With MACE-MPA-0 (machine-learned potential), we obtain for In5GaS8 (space group I-4) (remark: without LO-TO splitting) a maximum zone-center phonon frequency (no LO-TO splitting) of 290 cm⁻¹. With r²SCAN+rVV10, we obtain for orthorhombic CSe2 (space group Cmce, #64) a mass density of 3.329 g/cm³, an avg. NN distance rNN of 1.694 Å, a cell parameter a of 6.564 Å, a b lattice parameter of 5.807 Å, a cell parameter along the c axis of 8.898 Å and a shortest interatomic distance involving C of 1.694 Å. With LDA, we obtain for hexagonal As2CuLaNaNi (space group P-6m2, #187) a N(E) within ~0.4 eV of EF of 0.548 states/eV per atom. Calculations on orthorhombic B4NbTa3 (space group Pmm2, #25) with vdW-DF3-opt2 yield a N(E) within ~0.2 eV of EF of 0.215 states/eV per atom. Calculations on cubic Ac2FeNaO6 (space group Fm-3m, #225) with HISS (remark: not the ground state) yield a calculated bandgap energy of 3.03 eV. With GW (G0W0 from r²SCAN), we obtain for triclinic C10H12Br2CuN4O2 (space group P-1, #2) (at 4 GPa) a calculated bandgap energy of 2.83 eV. With PBEsol, we obtain for tetragonal Ir5Pd (space group P4/mmm, #123) a bulk modulus B0 of 346 GPa. Calculations on triclinic C4H12F4O2Se2Sn2 (space group P-1, #2) (at 8 GPa) with r²SCAN+D3(BJ) yield a V/N of 9.0 Å³ per atom. With PBEsol, we obtain for orthorhombic OS2Sc6Se6 (space group Imm2, #44) (-1.2% biaxial strain in the (001) plane) a calculated bandgap energy of 2.19 eV. With rev-vdW-DF2, we obtain for hexagonal Hg3Ru2Y (space group P6/mmm, #191) a magnetic moment per atom of 0.26 μ_B/atom. Calculations on orthorhombic Pb4SSe2Te (space group Cmmm, #65) with RS-DDH+SOC (remark: doubtful: the gap is so narrow that the bands may be crossed or inverted) yield a calculated bandgap energy of 0.13 eV. Calculations on trigonal MgSeTe3Zn3 (space group P3m1, #156) (on the lattice of MgCd3SeTe3) with r2SCAN yield a me* of 0.12 m_0.